DFT results

With PBE0-D3(BJ)//ωB97X-D3(BJ), we obtain for the gas-phase electron-impact dissociative ionization Se(NH<sub>2</sub>) + e⁻ → NH<sub>2</sub>⁺ + Se + 2e⁻ (remark: not checked against measurements) a minimum energy thermochemically required for the reaction at 0 K of 13.89 eV.
Calculations on the band of the symmetric N-H stretch of weakly hydrogen-bonded NH2 bonded to Al (3 modes per cell) at the reacting site after the step N-H* + HfCl4 → N-HfCl3* + HCl on (10-10) surface of AlN with one NH<sub>2</sub> group bonded to each outermost aluminum and one hydrogen atom to each outermost nitrogen (cell area 0.9 nm²) with rev-vdW-DF2 (remark: the product may have lower forms) yield an average interatomic distance in the bonds that stretch of 1.024 Å.
Calculations on Mo(NMe2)4 adsorbed on bare TiN(100) (coverage 0.86 per nm², intact) with r²SCAN+rVV10 yield a surface preparation energy (distortion to the adsorption geometry) of 1.06 eV, an E<sub>def</sub>(adsorbate) of 5.04 eV, an adsorbate-surface interaction energy E<sub>int</sub> at the adsorbed geometry of -9.33 eV and a non-local van der Waals contribution to the adsorption energy of -1.30 eV.
Calculations on an O atom (bonded to 3 In and 2 Zn; 3.48 Å from the defect) at interstitial H (charge +1; as a hydroxyl; nearest metals Zn at 2.4 Å, Zn at 2.5 Å, Zn at 2.5 Å, Zn at 2.5 Å and In at 2.6 Å) in amorphous In-Zn oxide (In:Zn = 1:3) with HSE06 on r²SCAN geometries (remark: such values missed their lab check; a learned potential made the glass; the sign means little, as η is near 1) yield a ¹⁷O quadrupole coupling constant (C_Q) of 1.63 MHz.
Calculations on an N vacancy near the SiO<sub>2</sub>/Si<sub>3</sub>N<sub>4</sub> interface (interface 2, depth 6.2 Å into a-Si<sub>3</sub>N<sub>4</sub>, 3 silicon neighbors) with HSE06 (remark: one site in one model; shallow levels aren't counted; a nearby site is lower; a lower state of another sort isn't counted; includes a wider rearrangement of the stack) yield an energetically favored charge state with the Fermi level at the top of the valence band of amorphous Si<sub>3</sub>N<sub>4</sub> of 3 e and a q(E<sub>F</sub> = E<sub>CBM</sub>), a-Si<sub>3</sub>N<sub>4</sub> of -3 e.
Calculations on an O atom (bonded to 2 Ga and 1 Zn; 2.28 Å from the defect) at interstitial H (charge -1; as a hydroxyl; nearest metals Zn at 2.4 Å, Ga at 2.6 Å, In at 2.6 Å, In at 2.7 Å and Ga at 2.9 Å) in amorphous InGaZnO4 of low density (5.24 g/cm³) with r2SCAN (remark: such values missed their lab check; a learned potential made the glass; metals trap two of the electrons, and in HSE06 such forms are almost never as stable as charge +1) yield a ¹⁷O quadrupole coupling constant (C_Q) of 4.84 MHz and a quadrupole asymmetry parameter η of 0.76.
With ωB97X-D3(BJ), we obtain for gaseous BMe2(NSi2H6)⁺ (doublet, cation of: (disilylamino)dimethylborane) a zero-point energy of 3.637 eV.
With r²SCAN molecular dynamics, we obtain for the Si PKA in silicon (Si) in Fd-3m, No. 227 (4-fold coordinated by Si, 144 atoms in the cell, 0 K, knock-on direction ≈3° from [210] and 38° from an outward bond vector, Si atom 3.6 Å ahead and 1.4 Å off that line, one run with recoil energy 17.2 eV) a PKA displacement at t = 37.73 fs of 2.78 Å, a PKA displacement at t = 56.33 fs of 2.82 Å and a PKA displacement at t = 85.44 fs of 2.73 Å.